First-principles data

Ca2MnI6 [P-31m], sheet, 1 layer by LDA => magnetic moment 0.56 μB per atom
CoBr2 (cobalt bromide) [P-3m1] by LDA => magnetic moment 1.00 μB per atom
CaMnCl4 [P2/m] by r²SCAN => magnetic moment 0.83 μB per atom
Y3PdAl3Si2, (10-10)-oriented film, roughly 12 angstroms thick, using the ordered phase's crystallographic axes, outermost yttrium atoms replaced by gadolinium by GGA-PBEsol => magnetic moment 0.78 μB per atom
Fe2CoPt3, (010)-oriented film, ~11 Å thick ({110} of the parent tetragonal lattice), outermost Fe replaced by Cu by r²SCAN => magnetic moment 1.37 μB per atom
RbRuF6, (11-20) film, about 8 Å thick, with Cl for the outermost F by r²SCAN => magnetic moment 0.38 μB per atom
(11-20)-oriented Mn4ZnGaC2 surface [P-6m2], 7.1 Å thick by HSE06 => magnetic moment 1.44 μB per atom
VOF2 [Imm2] by BEEF-vdW => magnetic moment 0.25 μB per atom
VSe2 [P-6m2], sheet, 4 layers by rVV10 => magnetic moment 0.32 μB per atom
(0 0 1)-oriented Sc5TiIn6 surface [Immm], 13.3 Å thick by vdW-DF => magnetic moment 0.14 μB per atom
Rb2RuCl5Br [I4mm], (100) surface, 14.1 Å film by GGA-PBEsol => magnetic moment 0.22 μB per atom
(1 0 0)-oriented CaCo4In6 surface [I-42m], 9.9 Å thick by GGA-PBEsol => magnetic moment 0.31 μB per atom
Mn2ZnC [P63/mmc] by r²SCAN => magnetic moment 1.22 μB per atom
UCuSb2 [P4/nmm], (101) surface, 7.8 Å film by HSE06 => magnetic moment 0.70 μB per atom
Zr3Fe2Rh, (110)-oriented film, ~9 Å thick ({110} of the parent cubic lattice) by r²SCAN => magnetic moment 0.30 μB per atom
(11-20)-oriented CoPt2Ni4 surface [R3m], 5.2 Å thick by r²SCAN => magnetic moment 0.88 μB per atom
Tl2VCl3F3 [Fmm2] by SCAN => magnetic moment 0.11 μB per atom
(3 1 1)-oriented L12 FePd3 surface, 6.9 Å thick by HSE06 (remark: doubtful: the cells may be in different spin or electronic states, so their differences needn't come from the stated change) => magnetic moment 1.11 μB per atom
TiWCo3Pt3 [P-4m2] by GGA-PBEsol => magnetic moment 0.35 μB per atom
(11-20)-oriented CoPt2Cu2 surface [R3m], 4.0 Å thick by GGA-PBEsol => magnetic moment 0.54 μB per atom
Fe4Pd4Ni5 [I4/m], (100) surface, 9.4 Å film by GGA-PBEsol => magnetic moment 1.30 μB per atom
LiCrBr4 [P2/m] by HSE06 => magnetic moment 0.50 μB per atom
(0 1 0)-oriented FePt3Cu2 surface [Cmmm], 5.8 Å thick by WC => magnetic moment 0.70 μB per atom
L12 Ni3In by LDA => magnetic moment 0.16 μB per atom